DFT results

According to r2SCAN with spin–orbit coupling, niobium dioxide (C2/m, No. 12) (remark: The undoped crystal's own electrons and holes change the coefficient by 10 μV/K or more up to 10²¹ per cm³ at 300 K, up to 10²¹ at 600 K and up to 10²¹ at 900 K, and the second set's often at heavier doping and lower temperature too. Those values, of which some even have their sign reversed, hang on the overlap, and on giving electrons and holes the same relaxation time. r2SCAN can close a real gap. HSE06 gives these bands a gap of 0.33 eV) has a thermoelectric power of the undoped crystal along its least conducting principal axis at room temperature of 24 μV/K, a thermoelectric power of the undoped crystal along its least conducting principal axis at 600 K of 0 μV/K and a thermoelectric power of the undoped crystal along its least conducting principal axis at 900 K of -28 μV/K.
At the DFT (r2SCAN) level, ZnBa2S2F2 (P-4m2, No. 115) shows a Ba-projected ⟨ω_ph⟩ of 104 cm-1, a Zn-projected ⟨ω_ph⟩ of 134 cm-1, a S-projected ⟨ω_ph⟩ of 202 cm-1 and a F-projected ⟨ω_ph⟩ of 242 cm-1.
At the r2SCAN and r2SCAN+rVV10 level, In3PS3 (Pmn21, No. 31) (remark: signs depend on the cell's orientation) shows an optical-phonon contribution to the Pockels tensor element r51 of -4.87 pm/V, an optical-phonon contribution to the Pockels tensor element r13 of -0.04 pm/V, an optical-phonon contribution to the Pockels tensor element r23 of 0.15 pm/V, an optical-phonon contribution to the Pockels tensor element r42 of -0.06 pm/V and an optical-phonon contribution to the Pockels tensor element r33 of 0.36 pm/V.
According to r2SCAN+U+rVV10, Sn2FeF6 (P-1, No. 2) has a c_v at 298 K of 0.499 J g⁻¹ K⁻¹.
According to hybrid DFT (HSE06), TaAsO4 (P-1, No. 2) has an electronic dielectric constant of 4.27, a refraction index of 2.07, a double refraction of 0.136, a normal-incidence reflectance below the band gap of 0.121 and an α_el of 10.2 Å³ per formula unit.
According to r2SCAN with spin–orbit coupling, mobile holes (h⁺) in double perovskite NbInCa2O6 has a Seebeck coefficient α for a doping density of 1e+18/cm³ at 600 K of 847 μV/K, a Seebeck coefficient α for a doping density of 1e+19/cm³ at 600 K of 649 μV/K, a Seebeck coefficient α for a doping density of 1e+20/cm³ at 600 K of 450 μV/K and a Seebeck coefficient α for a doping density of 1e+21/cm³ at 600 K of 254 μV/K.
Measurements on CoCaSi2O6 (C2/c) find a static permittivity of 8.94 (ceramic, at 1 MHz, 93.6% dense, not porosity corrected). According to r2SCAN+U and HSE06, CoCaSi2O6 pyroxene has a static ε_r of 8.4.
In experiments on TlBr (Pm-3m), the zone-centre TO phonon is 43 cm⁻¹ (table mostly at 300 K). According to r2SCAN+rVV10, NaCl-type thallium(I) bromide (remark: without LO-TO splitting) has a top zone-centre optical mode of 64 cm-1.
At the DFT (r2SCAN) level, zinc sulphide (P3m1, No. 156) (at T = 600 K) shows a single-grain lattice thermal conductivity κ_l (a axis, 100 nm grain) of 6.1 W m-1 K-1, a b-axis lattice thermal conductivity of a single 100 nm grain of 6.1 W m-1 K-1 and a c-axis lattice thermal conductivity of a single 100 nm grain of 4.8 W m-1 K-1.
At the DFT (r2SCAN) level, CuSrBaO3 (C2/m, No. 12) shows a Ba-projected ⟨ω_ph⟩ of 111 cm-1, a Sr-projected ⟨ω_ph⟩ of 145 cm-1, a Cu-projected ⟨ω_ph⟩ of 213 cm-1 and an O-projected ⟨ω_ph⟩ of 334 cm-1.
At the DFT (r2SCAN) level, Ag2GaAlO4 (I-4) shows an average on-site IFC (Ag) of 48 N/m, an average on-site IFC (Ga) of 368 N/m, an average on-site IFC (Al) of 425 N/m and an average on-site IFC (O) of 244 N/m.
At the DFT (r2SCAN) level, Sn2Ca3O7 (Cmc21, No. 36) shows an rms atomic displacement of calcium per Cartesian direction at 0 K of 0.047 Å, an rms atomic displacement of tin per Cartesian direction at 0 K of 0.030 Å and an rms atomic displacement of oxygen per Cartesian direction at 0 K of 0.057 Å.
At the r2SCAN+rVV10 level, HgPrCsSe3 (Cmcm, No. 63) shows an ω_max of 195 cm-1, a highest longitudinal-optic mode frequency at the Brillouin zone centre of 195 cm-1, a phonon band center of 101 cm-1, a Debye temperature Θ_D based on the mean phonon frequency ⟨ω⟩ of 194 K, a largest phonon band gap of 0 cm-1 and a zero-point vibrational energy (ZPVE) of 18.8 meV/atom.
According to DFT (r2SCAN), CdHgO2 (C2/m, No. 12) (at T = 600 K) has a κ_ph of 5.1 W m-1 K-1, a lattice thermal conductivity κ_l in the absence of isotopic disorder of 5.1 W m-1 K-1, a κ_lat (grain size 100 nm) of 3.7 W m-1 K-1, a thermal diffusivity α (lattice only) of 2.1 mm²/s, a ρc_v of 2.44 MJ/(m³ K) and a specific-heat-weighted anharmonic phonon linewidth in percent of frequency of 6.9.
At the r2SCAN with spin–orbit coupling level, mobile holes (h⁺) in TiTl2O3 (Pnma, No. 62) shows a peak thermoelectric power factor per relaxation time at room temperature of 19 ×10¹⁰ W/(m K² s), a peak thermoelectric power factor per relaxation time at 600 K of 28 ×10¹⁰ W/(m K² s) and a peak thermoelectric power factor per relaxation time at 900 K of 29 ×10¹⁰ W/(m K² s).
According to DFT (r2SCAN), Ru2YGe2 (I4/mmm, No. 139) has a λ_e-ph of 0.30, a percentage of the electron-phonon coupling constant λ from the three lowest branches of 40 %, a superconducting transition temperature of 0.00 K, an anisotropic T_c of 0.00 K, a Sommerfeld constant γ including the electron-phonon factor (1 + λ) of 6.1 mJ/(K² mol of formula units) and a total density of states at E_F (spin up + spin down) of 0.40 per eV per atom.